First-principles data

Calculations on a neutral vacant Ti site (site 2 of 3) in Ti3Ta4SiC4 in P3m1 (48-atom cell, μi = μi(pure element)) with PET-MAD-S 1.6 (machine-learned potential) yield a formation energy of 4.73 eV.

Calculations on ordered Ga0.4Al0.6As0.8Sb0.2 in Imm2 with r2SCAN+SOC yield a directional harmonic mean hole mass ⟨1/mh*⟩⁻¹ of 0.190 m0.